According to rev-vdW-DF2, Co(CH3N(CH2)CH2CH2N(CH3)CH3)Cl2 adsorbed on Co/Si-terminated CoSi2(110) (remark: some starts fell apart, so it may be short-lived) has a nearest surface Si distance from adsorbate Co of 2.17 Å, a shortest Co-Co bond length at the adsorbate/surface interface of 2.49 Å, a nearest surface Si distance from adsorbate C of 1.94 Å, a nearest surface Si distance from adsorbate N of 2.10 Å, a nearest surface Co distance from adsorbate Cl of 2.29 Å and a d_max(C-N) within the adsorbate of 1.49 Å.